Simulation summary

We ran r2SCAN meta-GGA on a Zn atom (bonded to 4 O at 1.94 to 2.04 Å) in low-density non-crystalline InGaZnO4 (mass density 4.75 g/cm³) (defect-free, quenched sample 3) (remark: such values missed their lab check; a learned potential made the glass; the sign means little, as η is near 1) and found that its C_Q (e²qQ/h) of ⁶⁷Zn is 19.9 MHz and its asymmetry parameter η of the electric field gradient tensor is 0.94.
We ran RPBE//rev-vdW-DF2 on *CH3 → *CH2 + *H on the N/Ti-terminated TiN(100) facet (remark: not checked against measurements) and found that its reaction energy for separately adsorbed reactants and products is 1.81 eV.
We ran PBE0-D3(BJ) on r2SCAN+rVV10 geometries on the reaction Si-O + H2O → Si-OH + H-O of one molecule with one Si-O bond in low-density amorphous form of SiO2 (at one 1.61 Å bond picked as typical, with the attacked Si bonded to 4 O, and the leaving O to 2 Si at an angle of 146° to the bond) (remark: not checked against measurements; the glass is a bond-switching model) and found that its reactant complex energy with respect to the isolated molecule and the empty glass is -0.35 eV.
We ran r2SCAN meta-GGA on a Te-for-O substitution (Te_O) in monoclinic hafnium dioxide (on the O site with 3 Hf neighbours at a mean 2.08 Å, net spin 1 μB at charge +3 and 0 μB at charge +2, in a metastable form at charge +3) (remark: it has rearranged away from the named sites; one charge is never the lowest (negative U); the host also self-traps holes; such energies were too low in their lab check) and found that its vertical emission energy for radiative capture of a hole by the defect in charge state +2 is 0.31 eV and its vertical photoionisation energy for hole release from charge state +3 is 2.11 eV.
When the gas-phase reaction MnCp(CO)2(PMe3) → MnCp(CO)(PMe3) + CO is calculated with a collision-limit estimate on r2SCAN-D4//PBE0-D3(BJ) (remark: not checked against measurements), the log₁₀ of the upper-bound high-pressure-limit rate coefficient in s⁻¹ at 200 °C is -7.0, the log₁₀ of the upper-bound high-pressure-limit rate coefficient in s⁻¹ at 300 °C is -2.3 and the log₁₀ of the upper-bound high-pressure-limit rate coefficient in s⁻¹ at 400 °C is 0.9.
When aqueous [Ga(C4H5NO2)(OH)(H2O)4]²⁺ (octahedral, singlet, ligand bound by 1 carbonyl O, protonated at amide N; ligand, in any protonation state: succinimidate) is calculated with ωB97M-V/SMD//B3LYP-D4 with no outer waters, the highest occupied molecular orbital (HOMO) energy is -10.769 eV, the energy of the lowest unoccupied molecular orbital (which may be diffuse) is 0.233 eV, the continuum solvation energy is -937.1 kJ/mol and the μ (center-of-mass origin) is 20.04 D.
When a-InGaZnO (In:Ga:Zn = 5:1:6) with one O atom replaced by N (at an O site originally bonded to Zn at 1.97 Å, In at 2.05 Å, In at 2.12 Å, Zn at 2.33 Å) is calculated with DD-PBE0 (remark: a learned potential made the glass; not checked against measurements, and a related check on crystals missed; one site in one model), the O-vacancy filling reaction energy vs. ½N2 (q_empty = 0, q_filled = -1, E_F at CBM, favorable below zero) is 0.73 eV and the O-vacancy filling reaction energy vs. ½N2 (q_empty = +2, q_filled = -1, E_F at CBM, favorable below zero) is 0.32 eV.
When H on O's site in rhombohedral YOF (R-3m) is calculated with DD-RSH-CAM, the closest hydrogen–yttrium distance, charge state +1 is 2.37 Å, the off-centre displacement of the H atom at charge +1 is 0.01 Å, the closest hydrogen–yttrium distance, charge state -1 is 2.27 Å and the off-centre displacement of the H atom at charge -1 is 1.91 Å.
We ran HSE06+rVV10 on r2SCAN+rVV10 geometries on single Ir atom on freestanding 1H-MoS2 monolayer with an S divacancy formed by removing the top and bottom S atoms of one column (where it lands, in a periodic sheet of 79 atoms) and found that its highest occupied level relative to vacuum on the atom side is -5.98 eV and its bottom empty electronic level, measured from the vacuum level on the side where the atom sits is -4.52 eV.
When [Zn(CH2N5)(H2O)5]⁺(aq) (octahedral, singlet, ligand bound by 1 ring N; ligand, in any protonation state: 5-aminotetrazolate) is calculated with B3LYP-D4/C-PCM with 12 explicit outer waters, the mean length of the bonds between Zn and the ligand's endocyclic N is 2.093 Å, the d_avg(Zn–OH₂) is 2.173 Å, the number of hydrogen bonds accepted from the solute by outer-shell water molecules is 8 and the n_HB accepted from outer-shell waters is 6.
When gaseous GeF3(OH)⁻ (doublet, anion of: trifluoro(hydroxy)germane) is calculated with ωB97X-D3(BJ), the shortest centre–ligand Ge–F bond distance is 1.780 Å, the maximum Ge–F distance (central atom to ligand) is 1.880 Å, the d(Ge–O) is 1.807 Å, the F-Ge-F bond angle (min.) is 94 degrees, the largest ∠F–Ge–F is 167 degrees and the smallest F–Ge–O bond angle is 92 degrees.
When SiH2(NHtBu)2 adsorbed on a free sheet of graphene (coverage 0.77 per nm², intact) is calculated with r2SCAN+rVV10, the smallest interatomic distance between non-bonded adsorbate H and surface C atoms is 2.64 Å, the largest-magnitude change in Si-N bond length on adsorption (signed) is 0.011 Å and the largest-magnitude change in Si-H bond length on adsorption (signed) is 0.010 Å.